[TASK on r²SCAN+rVV10 geometries] shorted metal-ferroelectric-metal structure of Pca2_1 ZrO2(001) with W(110) as top and bottom electrodes, 8 cation planes thick, bcc W strained to fit the film, abrupt single-domain model, polarization counted from cubic fluorite, with 1/2 O removed for each outermost cation at its top interface, polarized away from the top interface (remark: not checked against measurements): shift of the top interface's electron barrier from the stoichiometric interface's = -0.23 eV
[PBEsol on r²SCAN+rVV10 geometries] short-circuited Pt(111)/Hf0.5Zr0.5O2(111)/Pt(111) capacitor with the film in the ferroelectric Pca2_1 phase, 6 cation planes thick, ordered alloy, fcc Pt strained to fit the film, abrupt single-domain model, polarization counted from cubic fluorite, with Al in place of all the outermost cations and 1/2 O removed for each outermost cation at its top interface, polarized toward the top interface (remark: not checked against measurements; an electrode reconstructed; an electrode reconstructed in the reference capacitor): shift of the top interface's electron barrier from the stoichiometric interface's = 0.46 eV
[TASK on r²SCAN+rVV10 geometries] shorted metal-ferroelectric-metal structure of Pca2_1 ZrO2(001) with Mo(110) as top and bottom electrodes, 8 cation planes thick, bcc Mo strained to fit the film, abrupt single-domain model, polarization counted from cubic fluorite, with 1/2 O removed for each outermost cation at its top interface, polarized toward the top interface (remark: not checked against measurements): shift of the top interface's electron barrier from the stoichiometric interface's = -0.41 eV
[PBEsol on r²SCAN+rVV10 geometries] shorted metal-ferroelectric-metal structure of Pca2_1 HfO2(001) with Mo(110) as top and bottom electrodes, 8 cation planes thick, bcc Mo strained to fit the film, abrupt single-domain model, polarization counted from cubic fluorite, with 1/2 O removed for each outermost cation at its top interface, polarized toward the top interface (remark: not checked against measurements): shift of the top interface's electron barrier from the stoichiometric interface's = -1.25 eV